With RPBE//rev-vdW-DF2, we obtain for the decomposition step of surface-bound cyclic CH(CH2CH3)CH2CH2CH2CH2 to cyclic C(CH2CH3)CH2CH2CH2CH2 plus adsorbed H on Ir(100) (remark: not checked against measurements) a ΔrE for separately adsorbed species of 0.28 eV.